[PBEsol ΔSCF on r2SCAN+rVV10 geometries] a-SiO₂ (4.1 Si-CH₃/nm²), surface C atom (bonded to 3 H, and to F of the adsorbate; 2.0 Å below the adsorbate-free surface's top heavy atom) beside reacted ClF3 (split into ClF (with no bond to the surface), CH3F (with CH3 from the slab, with no bond to the surface) and F (on Si)), adsorbed at a surface density of 0.69 × 10¹⁴ per cm² (remark: its lab check passed, but had no case like this; one small patch, and a learned potential made the glass; other products may be lower): binding energy E_b of the carbon 1s level with respect to the vacuum level of the surface without adsorbates (calibrated to one measured line) = 291.60 eV
[RPBE ΔSCF on r2SCAN+rVV10 geometries] uncovered (110) face of molybdenum, C atom (in C2H2; bonded to H and C, and to 3 Mo of the surface; one of 2 alike) of reacted C2H4 (split into C2H2 (on Mo) and 2 × H (on Mo)), adsorbed at a surface density of 0.89 × 10¹⁴ per cm² (remark: other products may be lower): binding energy of the C 1s photoemission line (zero at the Fermi level, calibrated using one measured line) = 283.71 eV